* Sr$_2$RuNbO$_6$ in P4/mmm, +2% axial strain in the [001] direction: DFT-PBEsol average DOS within approximately ±0.2 eV of the Fermi level 0.251 states/eV per atom, spin polarization near E$_F$ -34.45 %, maximum local spin moment 0.707 Bohr magnetons, elastic strain energy 3.528 meV per atom, uniaxial tensile stress (negative in compression) 4.917 GPa
* bcc Fe in Im-3m: LDA (VWN) average DOS within approximately ±0.2 eV of the Fermi level 0.998 states/eV per atom, ⟨v$_F$⟩ 3.963 10⁵ m/s, spin polarization near E$_F$ 44.64 %, maximum local spin moment 2.188 Bohr magnetons; vs observed: ordered moment = 2.2 μB (bcc, for Fe, 0 K, neutron diffraction)
* alpha-Zr in P63/mmc, +1% uniaxial strain along [11-20]: DFT-PBEsol average DOS within approximately ±0.2 eV of the Fermi level 1.027 states/eV per atom, ⟨v$_F$⟩ 3.326 10⁵ m/s, elastic strain energy 0.554 meV per atom, uniaxial tensile stress (negative in compression) 0.835 GPa
* copper monoxide (CuO) in P4$_2$/mnm: DFT-PBEsol average DOS within approximately ±0.2 eV of the Fermi level 1.013 states/eV per atom
* PbGe in F$\bar{4}$3m, in the SnGe lattice: DFT-PBEsol average DOS within approximately ±0.2 eV of the Fermi level 0.123 states/eV per atom
* Cu$_2$PbNP in P4/mmm, under 4 GPa: DFT-PBE average DOS within approximately ±0.2 eV of the Fermi level 0.588 states/eV per atom
* ZrTi$_2$N$_3$ in P$\bar{3}$m1, +0.75% axial strain in the [0001] direction: LAK average DOS within approximately ±0.2 eV of the Fermi level 0.365 states/eV per atom
* PbSnO$_2$S in I4mm: DFT-PBEsol average DOS within approximately ±0.2 eV of the Fermi level 0.350 states/eV per atom
* TlNbSe$_2$Te$_2$ in P$\bar{6}$m2: rev-vdW-DF2 average DOS within approximately ±0.2 eV of the Fermi level 1.097 states/eV per atom
* TaMoC$_2$ in P4/mmm, -1% axial strain in the [110] direction: AM05 average DOS within approximately ±0.2 eV of the Fermi level 0.443 states/eV per atom, elastic strain energy 2.386 meV per atom, uniaxial tensile stress (negative in compression) -7.521 GPa
* CsCl-type PdAl, under 20 GPa: revPBE average DOS within approximately ±0.2 eV of the Fermi level 0.302 states/eV per atom, ⟨v$_F$⟩ 10.10 10⁵ m/s
* TlCu$_4$Se$_3$ in P4/mmm, uniaxial [001] strain of -3%, laterally clamped: DFT-PBEsol average DOS within approximately ±0.2 eV of the Fermi level 0.347 states/eV per atom, elastic strain energy 4.476 meV per atom, uniaxial tensile stress (negative in compression) -2.465 GPa
* CoNi$_4$Al$_5$ in P4/mmm, -1% axial strain in the [100] direction: DFT-PBE average DOS within approximately ±0.2 eV of the Fermi level 0.471 states/eV per atom
* GaCN2 in P63/mmc: DFT-r2SCAN average DOS within approximately ±0.2 eV of the Fermi level 0.149 states/eV per atom
* HfZr$_3$C$_4$ in P4/mmm, -0.5% isotropic strain within the (001) plane: DFT-PBE average DOS within approximately ±0.2 eV of the Fermi level 0.142 states/eV per atom
* Cr3Si-type Mo$_3$Al: DFT-PBE average DOS within approximately ±0.2 eV of the Fermi level 0.463 states/eV per atom
* Au$_3$Ag$_2$Sn in C2/m, -1% isotropic strain within the (001) plane: DFT-PBEsol average DOS within approximately ±0.2 eV of the Fermi level 0.223 states/eV per atom, elastic strain energy 2.751 meV per atom, average of the two in-plane principal stresses (tension taken as positive) -2.533 GPa
* Ta$_2$NbWMo$_2$ in Cmm2, +1% isotropic strain within the (100) plane: DFT-PBEsol average DOS within approximately ±0.2 eV of the Fermi level 0.669 states/eV per atom, elastic strain energy 4.285 meV per atom, average of the two in-plane principal stresses (tension taken as positive) 4.109 GPa
* In$_2$CO in P$\bar{6}$m2: DFT-PBE average DOS within approximately ±0.2 eV of the Fermi level 0.124 states/eV per atom
* Si$_5$C$_3$ in Pm: DFT-r2SCAN average DOS within approximately ±0.2 eV of the Fermi level 0.231 states/eV per atom
* NaSr$_2$CBr in P4mm: SCAN average DOS within approximately ±0.2 eV of the Fermi level 0.224 states/eV per atom
* Pt$_3$PdGe$_2$Si$_2$ in Pm: r²SCAN+rVV10 average DOS within approximately ±0.2 eV of the Fermi level 0.231 states/eV per atom
* Mo$_6$AlIn in Pm$\bar{3}$, in the Nb$_6$AlIn lattice: DFT-PBEsol average DOS within approximately ±0.2 eV of the Fermi level 0.650 states/eV per atom
* TiW$_2$S$_3$Se$_3$ in P3m1: rev-vdW-DF2 average DOS within approximately ±0.2 eV of the Fermi level 0.352 states/eV per atom
* Fe$_2$PtNi in Pmmm, +0.8% isotropic strain within the (010) plane: DFT-PBEsol average DOS within approximately ±0.2 eV of the Fermi level 0.644 states/eV per atom, ⟨v$_F$⟩ 3.921 10⁵ m/s, spin polarization near E$_F$ -44.82 %, maximum local spin moment 2.686 Bohr magnetons, elastic strain energy 1.529 meV per atom, average of the two in-plane principal stresses (tension taken as positive) 2.390 GPa
* tungsten mononitride (WN) in C2/m: DFT-PBE average DOS within approximately ±0.2 eV of the Fermi level 0.193 states/eV per atom, ⟨v$_F$⟩ 5.686 10⁵ m/s, E − E(P63mc) 87.64 meV per atom
* Pt$_3$NiAl$_4$ in R3: DFT-PBE (remark: doubtful) average DOS within approximately ±0.2 eV of the Fermi level 0.185 states/eV per atom
* SnSi$_2$Ge$_3$ in P3m1: WC average DOS within approximately ±0.2 eV of the Fermi level 0.052 states/eV per atom
* TaVC$_2$ in P$\bar{6}$m2, +1% axial strain in the [0001] direction: DFT (LDA) average DOS within approximately ±0.2 eV of the Fermi level 0.464 states/eV per atom, elastic strain energy 1.150 meV per atom, uniaxial tensile stress (negative in compression) 3.466 GPa
* MnNiP in P$\bar{6}$2m, +2.4% isotropic strain within the (10$\bar{1}$0) plane: rSCAN average DOS within approximately ±0.2 eV of the Fermi level 0.604 states/eV per atom, spin polarization near E$_F$ -14.97 %, maximum local spin moment 3.165 Bohr magnetons
* Ag$_2$In in Cm, +2.4% isotropic strain within the (001) plane: DFT (LDA) average DOS within approximately ±0.2 eV of the Fermi level 0.254 states/eV per atom
* Fe$_6$CoPt in P4/mmm: DFT-r2SCAN average DOS within approximately ±0.2 eV of the Fermi level 0.406 states/eV per atom, spin polarization near E$_F$ -37.39 %, maximum local spin moment 2.936 Bohr magnetons